formula & symmetry & system & functional & remark & result \\
\hline
zinc-blende Ge$_{0.5}$Si$_{0.5}$ & F$\bar{4}$3m, #216 & substitutional lithium on the germanium site & DD-RSH-CAM & not converged with the cell's size; may be too deep & charge-state transition level (0/-) referenced to the VBM 0.41 eV; charge-state transition level (0/-) under the CBM 0.60 eV \\
baddeleyite (O$_2$Zr) & - & substitutional selenium on the oxygen site, at the O site with 3 Zr neighbors (average distance 2.09 Å), spin moment 0 μB in the 0 charge state and 1 μB in the -1 charge state & HISS & this method missed its lab check & charge-state transition level (0/-) referenced to the VBM 5.77 eV; charge-state transition level (0/-) under the CBM 0.37 eV \\
Sb substituting for S in free-standing monolayer 1T-ZrS$_2$ & - & - & rev-vdW-DF2 & such values missed their lab check & charge-state transition level (0/-) referenced to the VBM 0.85 eV; charge-state transition level (0/-) under the CBM 0.29 eV; defect level ε(0/-1) with respect to the vacuum level -5.74 eV \\
corundum (Al$_2$O$_3$) & - & interstitial hydrogen atom complexed with substitutional zinc on the aluminum site, μ$_{tot}$(q = 0) = 0 μB, μ$_{tot}$(q = -1) = 1 μB, q = 0 in a metastable atomic configuration & r2SCAN meta-GGA & one charge is never the lowest (negative U); this method missed its lab check & charge-state transition level (0/-) referenced to the VBM 5.38 eV; charge-state transition level (0/-) under the CBM 1.77 eV \\